Simulation summary

With r²SCAN+rVV10, we obtain for Na$_{3}$PaTi$_{2}$Te$_{6}$ in C2/m, No. 12 a shortest Ti–Te bond length of 2.83 Å, a shortest Pa–Te bond length of 3.01 Å and a shortest Na–Te bond length of 3.11 Å.

With r²SCAN+rVV10, we obtain for Rb$_{4}$RhGeCl$_{12}$ in P4/mmm, No. 123 a total magnetic moment per atom of 0.0 μB per atom.

Calculations on CrP5O15 in P21/m with r²SCAN+U+rVV10 yield an average electron effective mass of 8.20 mₑ.

Calculations on RhPt$_{3}$B$_{2}$ in Pm, No. 6 with DFT-r2SCAN yield a PDOS(E$_{F}$) of rhodium 4d orbitals per eV per atom of Rh of 0.50, a PDOS(E$_{F}$) of platinum 5d orbitals per eV per atom of Pt of 0.25 and a PDOS(E$_{F}$) of boron 2p orbitals per eV per atom of B of 0.11.